formula	space group	case	method	calculated band gap Eg [eV]	expt.
Sn2Cu5S7	C2	+1.2% biaxial strain in the (100) plane	v2-sregTM	0.0	Sn2Cu5S7 (C2): optical gap = 1.45 eV (film, 298 K, slight Cu2-xS impurity, Tauc plot)
FeAlPb	I4mm	-	r²SCAN	0.0	-
W3GaC2	P63/mmc	12 GPa	HSE	0.0	-
Y3Rh2PtIn3	P-62m	-	PBEsol+DMFT	0.0	-
C18H18Br2N2O2	P-1	-	sX-LDA	4.0	-
Mg3STe2	Imm2	-	HSE	2.8	-
La2GaAl4Si	Amm2	-	vdW-DF-C09	0.0	-
Al5P2As3	I-4m2	-	mBJ	2.2	-